DFT-r2SCAN predicts that V_Si^0 in γ-Ta5Si3 (32-atom simulation cell, Ta-rich chemical potentials) has a formation energy E_f of 2.10 eV.

DFT (LDA) gives Sn_Se^0 in SnPbSSe (R3m, #160) (28-atom cell, μi = μi(pure element)) (remark: doubtful: it includes the strain energy of another functional's geometry) a formation energy E_f of 1.86 eV.

PET-OMat-S (machine-learned potential) gives V_N^0 (site 1 of 2) in Hf4CN3 (I4/mmm, #139) (32-atom cell, μi = μi(pure element)) a formation energy E_f of 3.55 eV.

DFT (LDA) predicts that C_i^0 in graphite (C) (P63/mmc, #194) (36-atom cell, μi = μi(pure element)) (remark: doubtful: it includes the strain energy of another functional's geometry) has a formation energy E_f of 7.19 eV.

DFT-PBEsol gives V_Ca^0 in CaSb2 (Cmcm, #63) (30-atom simulation cell, Ca-rich chemical potentials) (remark: doubtful) a formation energy E_f of 2.69 eV.

PBE+D3(BJ) gives V_Mg^0 (site 3 of 3) in ordered MgSn0.25Si0.75N2 (C2, #5) (32-atom cell, μi = μi(pure element)) (remark: doubtful: it includes the strain energy of another functional's geometry) a formation energy E_f of 6.25 eV.

DFT (LDA) gives Al_In^0 in InAlGaScO6 (R3, #146) (40-atom cell, μi = μi(pure element)) a formation energy E_f of -3.39 eV.

DFT-PBEsol gives V_O^0 (next to 1 Al, 2 Ga and 1 In) in ordered In0.5GaAl0.5O3 (Cm, #8) (30-atom cell, μi = μi(pure element)) a formation energy E_f of 3.68 eV.